Calculated properties

| compound | system | theory | remark | energy change on moving the solute from an interstitial site in bulk Cu to the most stable segregation site [eV] |
|---|---|---|---|---|
| C at the Σ9 (221)[1-10] symmetric tilt grain boundary in fcc Cu | one solute atom per 0.77 nm² | RPBE | the same calculation in r2SCAN missed its lab check | -0.42 |